Calculated properties

GGA-PBE predicts that Mo2AsP(010) (Pmc21, no. 26) (19.2 Å thin film) has an average nearest-neighbor distance of 2.459 angstrom, a vertical distance between the film's topmost and bottommost nuclei of 17.82 angstrom and a shortest interatomic distance of 2.335 angstrom.
r2SCAN+D4 predicts that C substituting for N in Li4NH (I41/a) (1 in 10) has a total magnetization of the cell of 1 μ_B and a largest single-site spin moment (m_max) of 0.483 μ_B.
GGA-PBE gives S_Te in B1 calcium telluride (sublattice concentration 1/16) a lattice parameter a of 6.355 angstrom, a doped-site bond distance d_avg, averaged over the 6 nearest neighbours of 3.018 angstrom and a relative change in mean atomic volume of -1.803 %.
GGA-PBE predicts that a (11-20) surface slab of GaAlN2 (thickness of about 8 Å, with substitution of the outermost Ga by B) has an average nearest-neighbor distance of 1.736 angstrom, an out-of-plane distance between the outermost atoms of 5.893 angstrom and a distance from a substituted site to the nearest host atom in the film of 1.458 angstrom.
RPBE gives Te_Sb^{0} (next to 6 Te) in a sheet of Bi2Sb2SeTe5 (20-atom supercell) (remark: doubtful) a total magnetization of the cell of 0.236 μ_B and a largest single-site spin moment (m_max) of 0.052 μ_B.
GGA-PBE gives Cl substituting for O in Y2CO (R-3m) (1 in 7) (remark: doubtful: the average over energy may be far from the value at the Fermi level itself, and can even change the other way) an electronic density of states near the Fermi level (within about 0.4 eV) of 0.109 states/eV per atom.
GGA-PBE gives Vac_O^{0} (site 2 of 4) in Ti3MnO8 (P63mc, no. 186) (24-atom supercell) a mean outward displacement of first-shell atoms from the defect site of 0.152 angstrom and a maximum host-atom displacement Δr_max of 0.251 angstrom.
GGA-PBE predicts that YSc3InN5(110) (I4mm, no. 107) (9.2 Å thin film) (remark: doubtful: it includes the strain energy of another functional's geometry) has a surface energy γ of 0.84 J m⁻².